Calculated properties

1. In₆N₂P₂SbAs (P1, no. 1): GGA-PBEsol density of states within about 0.4 eV of the Fermi energy 0.090 states/eV per atom
2. RuCoPbO₆ (P312, no. 149), at 2 gigapascals: LDA+U density of states within about 0.2 eV of the Fermi energy 0.523 states/eV per atom, near-EF spin polarization 9.46 %, maximum local spin moment 0.432 Bohr magnetons
3. BaSrCa₄La₂Ni₂ (I4/mmm, no. 139): optB86b-vdW average volume per atom 35.4 Å³ per atom
4. Au₂N₂C₂SO (Pm, no. 6), +1% isotropic strain within the (001) plane: PBEsol+D3(BJ) computed bandgap energy 1.90 eV